DFT results

Compound; Space group; Case; Functional; Remark; Result
the gas-phase reaction TaCl3 → TaCl2 + Cl; -; -; a collision-limit estimate on ωB97M(2)//PBE0-D3(BJ) with Lindemann falloff; "not checked against measurements; a ground state's spin is unsure; the products need a change of spin"; log10(k_max / s⁻¹) at 300 °C in 100 Pa N2, with k_max an upper bound on the rate constant -27.9
amorphous WO3 surface bearing 4.1 OH groups per square nanometer, a model of the native oxide on W metal; -; "reaction [C2H3O2]* + Ru(EtCp)2 → EtCp* + [C2H3O2]Ru(EtCp) (Ru(EtCp)2 = bis(ethylcyclopentadienyl)ruthenium) at a full inhibitor layer of acetic acid (bound by AcOH + OH* → C2H3O2* + H2O; 3.4 per nm²), lateral cell area 1.46 nm², under 10 Pa of gas"; transition-state theory on optB88-vdW//r²SCAN+rVV10; "not checked against measurements; from a constrained structure, not a true saddle; one patch of a glass that a learned potential made; with estimated vibrations"; "log10 of the net rate per site in s⁻¹ at 150 °C, for this reaction in the absence of competing ones -32.1; log10 of the net rate per site in s⁻¹ at 250 °C, for this reaction in the absence of competing ones -25.4; log10 of the net rate per site in s⁻¹ at 350 °C, for this reaction in the absence of competing ones -20.8"
the reaction C2H4* → 2 CH2* on Al/Rh-terminated RhAl(110); -; -; harmonic transition-state theory on r²SCAN+rVV10//rev-vdW-DF2; the same calculation in rev-vdW-DF2 missed its lab check on barriers; "log10(k_1/s⁻¹), forward step, T = 200 °C -7.1; log10(k_1/s⁻¹), forward step, T = 300 °C -3.7; log10(k_1/s⁻¹), forward step, T = 400 °C -1.3; log10 of the reverse rate coefficient in s⁻¹ per surface site at 300 °C, for unit coverages of the reacting species 7.2; log10 of the reaction probability per incident gas molecule at 300 °C -9.2"
diamond cubic Si; -; In-O pair (In_Si–O_i), charge 0, spin 1/2, about Cs symmetry, nucleus: Si with 4 Si at 2.35 to 2.36 Å, 7.47 Å from the atom with the most spin; r²SCAN on HSE06 geometries; -; spin density integrated over the atom's Voronoi cell 0.031 electrons
amorphous InGaZnO4 cooled from the melt at 3 K/ps; -; "O atom (bonded to 3 In and 1 Zn; 3.21 Å from the defect) at interstitial H (charge +1; as a hydroxyl; nearest metals In at 2.5 Å, In at 2.7 Å, In at 2.7 Å, Zn at 2.7 Å and Ga at 2.7 Å)"; r2SCAN; "such values missed their lab check; a learned potential made the glass"; "¹⁷O C_Q -2.30 MHz; electric field gradient asymmetry parameter 0.65"
reaction Rh(EtCp)(cod)* + O* → Rh(cyclo[CH2CH2CHCHCH2CHCHCH])(EtCp)* + OH* on Rh(211); -; cod: 1,5-cyclooctadiene; optB88-vdW//rev-vdW-DF2; the same calculation in rev-vdW-DF2 missed its lab check; transition-state energy relative to the separately adsorbed reactants 1.43 eV
a-Si3N4 with 4.3 NH2/nm² and 4.3 NH/nm²; -; inhibitor layer of pyrrole (bound by pyrrole → C4H4N* + H*, opening a bond of the surface), slab cell with a surface area of 1.16 nm²; HSE06-D3(BJ)//r²SCAN+rVV10; "r2SCAN+rVV10 missed its lab check on layers' densities and losses; one more molecule would fit; one patch of a glass that a learned potential made; sensitive to the site; the slab has a lower form; this layer may not form"; "incremental reaction energy per molecule from 0.9 to 1.7 molecules per nm² -1.13 eV; incremental reaction energy per molecule from 1.7 to 2.6 molecules per nm² 0.01 eV"
W(110) (clean surface); -; reaction HfCp(OMe)3 → Hf(OMe)3* + C5H5* (HfCp(OMe)3 = (cyclopentadienyl)trimethoxohafnium), lateral cell area 1.13 nm², under 10 Pa of gas; transition-state theory on optB88-vdW//r²SCAN+rVV10; "r2SCAN+rVV10 missed its lab check on sticking probabilities; with estimated vibrations"; log10 of the surface reaction rate constant relative to the adsorbed state, k in s⁻¹, T = 250 °C -0.4
gaseous LaCl2⁻; -; singlet, anion of: lanthanum dichloride; ωB97X-D3(BJ); -; "Hirshfeld atomic charge of La -0.16 e; net charge on each Cl atom from Hirshfeld population analysis -0.42 e"
single interstitial Zn atom in a-TiO2; -; E_F halfway between the valence and conduction band edges; HSE06 on r²SCAN geometries; "not checked against measurements; a learned potential made the glass"; energetically favored charge state 2 e
Ru; P6_3/mmc, hexagonal; solute element In at the (0001)-oriented free surface, In terrace adatom in the hcp position, close-packed type A step with a fourfold microfacet, unreconstructed (01-19) vicinal slab, step types alternating between A and B, terraces of mean width 10.5 Å, 8.1 Å of step length per In atom; PBEsol; -; "height relative to the unrelaxed terrace 2.19 Å; shortest indium-ruthenium distance 2.75 Å"
amorphous multicomponent oxide with In, Ga and Zn cations in a mole ratio of 2:2:1; -; O atom (bonded to 1 In and 2 Ga at 1.82 to 2.14 Å), quenched structure 5, no defects; HSE06 on r²SCAN geometries; "such values missed their lab check; a learned potential made the glass; the sign means little, as η is near 1"; ¹⁷O C_Q -4.86 MHz
monoclinic HfO2, space group P21/c, with Al on 6.25% and Nb on 6.25% of cation sites; -; on a (001) polar-phase template at -2% epitaxial strain, in its own energetically favored orientation, one Hf28Al2Nb2O64 quasirandom configuration; r²SCAN+rVV10; not checked against measurements; "smallest pseudocubic lattice constant 4.879 Å; intermediate-length cell edge in the pseudocubic setting 5.130 Å; pseudocubic long-axis length 5.307 Å"
the gas-phase reaction TaF4(NHMe) → TaF4 + NHMe; -; -; r²SCAN-D4//PBE0-D3(BJ); not checked against measurements; BDE at 298 K 370.8 kJ mol⁻¹
CuAl2; I4/mcm, tetragonal; Zr incorporated on the Al sublattice, rich conditions defined by equilibrium with the elemental solids or by vacancy formation energies falling to zero, other intermetallic or compound phases disregarded; PBEsol on r²SCAN geometries; not checked against measurements; "heat of solution of bulk zirconium at the Cu-rich limit -0.80 eV; heat of solution of bulk zirconium at the Al-rich limit -0.54 eV"
amorphous In-Ga-Zn oxide (In:Ga:Zn = 1:3:6); -; "In atom (bonded to 5 O; 3.58 Å from the defect) at an O vacancy holding one H (charge +1; as H on metal; the missing O was bonded to 1 Ga and 2 Zn; nearest metals Ga at 1.8 Å, Zn at 1.9 Å, Zn at 2.3 Å, Zn at 2.6 Å and Ga at 3.3 Å)"; r2SCAN; "such values missed their lab check, which had only other elements; a learned potential made the glass"; "C_Q (e²qQ/h) of ¹¹⁵In 205 MHz; electric field gradient asymmetry parameter 0.67"